When an H atom (neighbours Zn at 1.68 Å (which has 3 O), Zn at 1.86 Å (4 O); nearest O at 2.66 and 2.69 Å) at interstitial H (charge -1; as H on metal; nearest metals Zn at 1.7 Å, Zn at 1.9 Å, Zn at 2.5 Å, Zn at 2.8 Å and Zn at 3.1 Å) in a-In–Ga–Zn–O with cation ratio In:Ga:Zn = 2:1:3 is calculated with LAK on r2SCAN geometries (remark: such values missed their lab check, which had only other elements; a learned potential made the glass; usually not the lowest form at this charge; includes a lasting rearrangement of the glass), the ²H C_Q is 0.060 MHz and the electric field gradient asymmetry parameter is 0.10. We ran HSE06 on r2SCAN geometries on an O atom (bonded to 2 Ga; to 3 Ga without the defect; 1.91 Å from the defect) at interstitial H (charge +1; as a hydroxyl; nearest metals Ga at 2.4 Å, Ga at 2.5 Å, Ga at 2.5 Å, Ga at 2.6 Å and Ga at 3.0 Å) in am-Ga₂O₃ (remark: such values missed their lab check; a learned potential made the glass) and found that its C_Q (e²qQ/h) of ¹⁷O is -3.93 MHz. We ran r2SCAN+rVV10 on initially bare Au(111), after adsorbing 1.1 Cl per nm² (0.87 nm² cell) and found that its N_broken (back bonds, per cell) is 0. We ran HISS on interstitial hydrogen near the interfaces of a ZrO₂/SiO₂ bilayer dielectric on Si(001) (2.7 Å into the amorphous SiO2 from interface 3, the second interface of SiO2 with ZrO2, bonded to 1 O at charge +1, bonded to 1 Si at charge -1, Fermi level at the VBM of Si, against H2 molecules) (remark: one site in one model; not converged with the cell's size; not checked against measurements) and found that its formation energy of the -1 charge state is 0.90 eV. We ran DFT-LDA on wurtzite GaN co-doped with Sr (8.33% of cation sites) and Hf (8.33% of cation sites) (stress-free, single Ga₄₀Sr₄Hf₄N₄₈ special quasirandom structure, collective polarization reversal through the hexagonal-BN-like intermediate) (remark: the same calculation in r2SCAN+rVV10 missed its lab check; real films switch at far lower fields) and found that its Ec (intrinsic, max. path slope, forward) is 33.8 MV/cm and its Ec,int from the path's maximum slope, backward direction is 30.6 MV/cm. We ran r2SCAN+rVV10 on a Cl atom (in Cl5W; bonded to W; Cl-W 2.28 Å; one of 2 alike) of reacted WCl6 (split into Cl5W (on Hf and O) and Cl (on Hf)) on HfO₂(1̄11) (monoclinic, hydroxylated, 2.3 terminal OH nm⁻² + 2.3 bridging OH nm⁻²) (adsorbed at an areal density of 0.76/nm²) (remark: other products may be lower) and found that its vertical distance above the highest heavy atom of the adsorbate-free surface is 2.0 Å. We ran DFT (PBEsol) on Nb6 on θ-TaN(0001) terminated by a full NH layer in place of the next N (lowest-energy structure found, unreacted with the surface) (remark: the same calculation in r2SCAN+rVV10 missed its lab check; a larger cell may hold a lower, longer shape; rests on an intact structure that is metastable against reacting with the surface; an idealized termination) and found that its binding energy per atom relative to isolated adatoms (positive = bound) is -0.11 eV, its E_form per atom (vs. bulk metal) is 1.91 eV, its fragmentation energy into adsorbed clusters of 4 and 2 atoms is 0.20 eV and its fragmentation energy into adsorbed clusters of 3 and 3 atoms is 1.85 eV. When the first activated complex formed as HF splits the silicon–oxygen bond of Si(OH)₂F-OSi(OH)₃ (a cluster mimicking SiO₂) in aqueous solution (2 further explicit waters, etchant at 1 mol/L, associative path; at this point: Si-F forms and H transfer) is calculated with B3LYP-D4/C-PCM, the length of the Si–O bond to the leaving group is 1.631 Å, the imaginary-mode frequency νi (magnitude) is 207 cm^-1, the r(Si–F, forming) is 2.158 Å and the forming bond–leaving group bond angle is 85 degrees. We ran r2SCAN+rVV10 on the reaction Ta-N + H2 → Ta-H + H-N of one molecule with one Ta-N bond in Ta₃N₅ in non-crystalline form (at one representative 2.15 Å Ta–N bond, attacked Ta coordinated by 6 N, leaving N by 4 Ta at 77°, 103° and 163° to that bond) (remark: a learned potential made the glass; other bonds change too) and found that its change in zero-point energy on forming the prereaction complex from the gas-phase molecule and the empty glass is 0.23 eV. We ran DD-r2SCAN on a C–vacancy defect pair (C_Si–V_O) in α-quartz SiO₂ (P3₂21) (M_tot = 0 μ_B at q = -2, M_tot = 1 μ_B at q = -3, metastable state at q = -2) (remark: it has rearranged away from the named sites; an unsure charge correction; such values missed their lab check) and found that its Franck-Condon photoionization energy for electron release from charge -3 is 4.10 eV and its vertical emission energy for radiative capture of a hole by the defect in charge state -3 is 6.48 eV. We ran r2SCAN meta-GGA on hydrogen interstitial at the 90° Shockley partial in Si (Fd3̄m) (Burgers vector 1/6⟨112⟩, line along ⟨110⟩, glide plane (111), core structure: glide set, with the single-period reconstruction, one defect per 15.4 Å of line) (remark: not checked against measurements) and found that its charge transition level ε(+1/0) at the dislocation core, relative to the bulk VBM is 0.16 eV, its charge transition level ε(0/-1) at the dislocation core, relative to the bulk VBM is 0.47 eV and its ε(+1/-1) − E_VBM in the bulk is 0.56 eV. When a Ge–Li defect pair (Ge_Ga–Li_Ga) in GaN (charge +1, spin 1, about C1 symmetry, nucleus: Ga with 4 N at 1.92 to 1.95 Å, 3.88 Å from the atom with the most spin) is calculated with PBEsol on HSE06 geometries (remark: the isotropic part lacks core polarization), the Fermi contact term for ⁶⁹Ga is -36.2 MHz and the ⁶⁹Ga anisotropic hyperfine parameter b (A∥ = a + 2b) is 1.07 MHz. We ran PBE0-D3(BJ)/SMD//B3LYP-D4 on the reaction Si(OH)₃-SiH(SiH₃)₂ + HF₂⁻ (Si-Si cleavage, aqueous, Si cluster model) (3 additional explicit H₂O, etchant at 1 mol L⁻¹, associative reaction path) (remark: this method missed its lab check) and found that its overall free-energy barrier ΔG‡ (25 °C, largest climb from the reactants or any earlier minimum) is 50.5 kJ/mol and its common logarithm of the transition-state theory (TST) rate per bond per second in 1 molar etchant at 25 °C is 4.0. When a Zn atom (bonded to 4 O at 1.93 to 2.13 Å) in amorphous In-Zn oxide (In:Zn = 1:2) (defect-free, quenched sample 6) is calculated with LAK on r2SCAN geometries (remark: such values missed their lab check; a learned potential made the glass), the nuclear quadrupole coupling constant C_Q of ⁶⁷Zn is 20.0 MHz. We ran HISS on interstitial Zn atom in the vicinity of the a-Al₂O₃/a-InGaZn₄O₇ interface (0.7 Å into the amorphous Al2O3 from interface 1, bonded to 4 O at charge +2) (remark: one site in one model; shallow levels aren't counted; includes a wider rearrangement of the stack) and found that its stable defect charge from VBM to CBM of amorphous InGaZn₄O₇ is 2 e. We ran rev-vdW-DF2 on an ordered monolayer of the phosphonic acid C12H27O3P (R-PO(OH)2 → RPO3H* + ½ H2, R = dodecyl) on bare WC(0001), ending in W (4.55 molecules per nm², 1 per cell) and found that its gauche defect count of the molecular tails is 0 per cell, its average number of bonds formed with the substrate is 3 per molecule and its average length of the bonds between the molecule's oxygen and surface tungsten is 2.25 Å. We ran LAK on r2SCAN geometries on an O atom (bonded to 1 Ga and 2 Zn; to 1 In, 1 Ga and 1 Zn without the defect; 2.83 Å from the defect) at interstitial H (charge -1; as a hydroxyl; nearest metals Zn at 2.3 Å, Zn at 2.4 Å, Ga at 2.6 Å, Zn at 2.8 Å and Ga at 3.1 Å) in a-In–Ga–Zn–O with cation ratio In:Ga:Zn = 1:2:1 (remark: such values missed their lab check; a learned potential made the glass; metals trap two of the electrons, and in HSE06 such forms are almost never as stable as charge +1) and found that its C_Q (e²qQ/h) of ¹⁷O is 5.06 MHz. When a Pd substitutional on Si in 4H-SiC (4H polytype, charge +1, spin 1/2, on the hexagonal site of Si, about C3v symmetry, nucleus: C with 4 Si at 1.88 to 1.89 Å, 6.36 Å from the atom with the most spin, mean of 3 alike) is calculated with r2SCAN on HSE06 geometries (remark: in a test radical the isotropic part was over 25% off the all-electron value), the ¹³C Fermi contact term a is 9.10 MHz and the dipolar ¹³C hyperfine coupling constant T (A∥ = a_iso + 2T) is 1.37 MHz. When an O atom (bonded to 1 In, 1 Ga and 2 Zn; 3.33 Å from the defect) at an O vacancy (charge 0; the missing O was bonded to 1 Ga and 3 Zn; nearest metals Ga at 1.4 Å, Zn at 1.7 Å, Zn at 1.8 Å, Zn at 2.5 Å and Zn at 3.5 Å) in a-In–Ga–Zn–O with cation ratio In:Ga:Zn = 1:3:6 is calculated with r2SCAN meta-GGA (remark: not checked against measurements; a learned potential made the glass; with the core hole its sign may differ), the O 1s binding energy shift without final-state effects, relative to the O average in the defect-free film is -0.02 eV and the O 1s binding energy shift in the initial-state approximation, relative to the same atom without the defect is -0.11 eV. We ran r2SCAN with semicore states on the 48 In atoms in amorphous In-Ga oxide (In:Ga = 2:1) (defect-free, quenched sample 5) (remark: such values missed their lab check, which had only other elements; a learned potential made the glass) and found that its all-site mean magnitude of C_Q (e²qQ/h) for ¹¹⁵In is 208 MHz, its average magnitude of C_Q(¹¹⁵In) for the 15 In atoms bonded to 5 O is 201 MHz, its average magnitude of C_Q(¹¹⁵In) for the 29 In atoms bonded to 6 O is 211 MHz and its average magnitude of C_Q(¹¹⁵In) for the 3 In atoms bonded to 7 O is 170 MHz. We ran rev-vdW-DF2 on the elementary step *CH₃C(CH₂)NCH → *CH₂C(CH₂)NCH + *H on the Ni/Si-terminated (010) facet of NiSi in the cell setting with b < a < c and found that its C-H bond length in the transition state (breaking bond) is 1.74 Å, its absolute value of the transition-state imaginary frequency, frozen slab is 757 cm^-1, its transition-state net Bader charge of the adsorbate is -2.05 e and its ZPVE correction to the forward barrier height is -0.18 eV. We ran r2SCAN+rVV10 on a shorted FeCAP made of (001)-oriented Pca21 ZrO₂ and Mo(110) electrodes (8 cation planes thick, bcc Mo strained to fit the film, abrupt single-domain model, polarization counted from cubic fluorite, with 1/2 O added and 1/2 H added for each outermost cation at its top interface, polarized away from the top interface, planes counted from the interface that the polarization points away from) (remark: not checked against measurements) and found that its N(EF) in cation plane 1 is 0.031 per eV per cation, its N(EF) in cation plane 2 is 0.0022 per eV per cation, its N(EF) in cation plane 3 is 0.00015 per eV per cation, its N(EF) in cation plane 4 is 1.5e-05 per eV per cation, its N(EF) in cation plane 5 is 4.8e-05 per eV per cation and its N(EF) in cation plane 6 is 0.00063 per eV per cation. When a single aluminum atom on the (111) face of rhodium is calculated with transition-state theory on PBEsol (remark: the same calculation in r2SCAN+rVV10 missed its lab check on barriers), the hopping rate per path in the easiest direction at 25 °C is 1.4e+09 s⁻¹, the hopping rate per path in the easiest direction at 100 °C is 7e+09 s⁻¹, the hopping rate per path in the easiest direction at 250 °C is 4.4e+10 s⁻¹ and the hopping rate per path in the easiest direction at 400 °C is 1.2e+11 s⁻¹. When an O atom (bonded to 1 In and 2 Ga; 3.35 Å from the defect) at an O vacancy (charge +2; the missing O was bonded to 1 In, 1 Ga and 1 Zn; nearest metals In at 2.1 Å, Ga at 2.4 Å, Zn at 2.7 Å, Ga at 3.6 Å and Ga at 3.7 Å) in amorphous InGaZnO4 (cooled at 3 K/ps) is calculated with LAK on r2SCAN geometries (remark: such values missed their lab check; a learned potential made the glass; includes a lasting rearrangement of the glass), the C_Q (e²qQ/h) of ¹⁷O is 4.48 MHz.